Computed values

breaking of the silicon-silicon bond in Si(OH)3-SiH3 (a molecular model of silicon) by H3PO4 under aqueous conditions, with 3 extra explicit water molecules and 1 M etchant, via an associative route
functional: LC-ωPBE-D3(BJ)/SMD//B3LYP-D4
remark: this method missed its lab check
largest free energy barrier at 25 °C measured from the reactants or any preceding minimum: 113.7 kJ mol⁻¹
log10 of the pseudo-first-order Eyring rate constant per bond in s⁻¹ at 25 °C and 1 mol/L etchant: -7.1

Si-O scission by F⁻ (aqueous, HSQ cluster model SiH2(OSiH3)-OSiH3), with 3 extra explicit water molecules and 1 M etchant, via an associative route
functional: ωB97M-V/C-PCM//B3LYP-D4
remark: this method missed its lab check; rough, as its top isn't a saddle
largest free energy barrier at 25 °C measured from the reactants or any preceding minimum: 118.5 kJ mol⁻¹
log10 of the pseudo-first-order Eyring rate constant per bond in s⁻¹ at 25 °C and 1 mol/L etchant: -8.0

breaking of the Y-O bond by aqueous F⁻ in yttrium silicate modeled as the cluster Y(OH)2(H2O)-OSi(OH)3, alternative path (not the lowest found) with the incoming ligand adding to the metal first, 3 extra explicit waters, 1 M etchant
functional: LC-ωPBE-D3(BJ)/SMD//B3LYP-D4
remark: this method missed its lab check; the metal has fewer neighbors than in many solids, so may react far more easily than its film; the metal may hold too few waters; ωB97M-V's barriers on metals are below measured ones; forms with a further bridge, which can be much lower, were left out
largest free energy barrier at 25 °C measured from the reactants or any preceding minimum: 40.2 kJ mol⁻¹

the aqueous oxidation of the Si-Si bond of Si(SiH3)2(OH)-SiH3 (a cluster model of silicon) by H2O2, 1 further explicit water, etchant at 1 mol/L, multistep oxidation
functional: ωB97M-V/C-PCM//B3LYP-D4
remark: this method missed its lab check
largest free energy barrier at 25 °C measured from the reactants or any preceding minimum: 126.2 kJ mol⁻¹
log10 of the pseudo-first-order Eyring rate constant per bond in s⁻¹ at 25 °C and 1 mol/L etchant: -9.3

Si-N bond breaking by HF2⁻(aq) in SiCN modeled as a Si(OH)3-NHSi(CH3)3 cluster, with 3 extra explicit water molecules and 1 M etchant, via an associative route
functional: PBE0-D3(BJ)/SMD//B3LYP-D4
remark: this method missed its lab check; ωB97M-V's Si-N barriers are far below those from measured etch rates
largest free energy barrier at 25 °C measured from the reactants or any preceding minimum: 49.2 kJ mol⁻¹
log10 of the pseudo-first-order Eyring rate constant per bond in s⁻¹ at 25 °C and 1 mol/L etchant: 4.2

the aqueous cleavage of the Ge-O bond of GeH(GeH3)2-OH (a cluster model of germanium) by HF2⁻, 3 further explicit waters, etchant at 1 mol/L, associative path
functional: r2SCAN-D4/SMD//B3LYP-D4
remark: this method missed its lab check
largest free energy barrier at 25 °C measured from the reactants or any preceding minimum: 40.0 kJ mol⁻¹
log10 of the pseudo-first-order Eyring rate constant per bond in s⁻¹ at 25 °C and 1 mol/L etchant: 5.8

the aqueous cleavage of the Ge-H bond of Ge(GeH3)2F-H (a cluster model of germanium) by F⁻, 3 further explicit waters, etchant at 1 mol/L, associative path
functional: ωB97M-V/C-PCM//B3LYP-D4
remark: this method missed its lab check; ωB97M-V's barriers for Ge and SiGe are far above those from measured etch rates
largest free energy barrier at 25 °C measured from the reactants or any preceding minimum: 156.5 kJ mol⁻¹
log10 of the pseudo-first-order Eyring rate constant per bond in s⁻¹ at 25 °C and 1 mol/L etchant: -14.6

aqueous cleavage of the Si-F bond of Si(OSiH3)(OH)2-F (a cluster model of fluorinated SiO2) by water, in neat water with 3 additional explicit waters, associative route
functional: PBE0-D3(BJ)/SMD//B3LYP-D4
remark: this method missed its lab check
largest free energy barrier at 25 °C measured from the reactants or any preceding minimum: 70.3 kJ mol⁻¹
log10 of the per-bond transition state theory rate in s⁻¹ at 25 °C in pure H2O: 0.5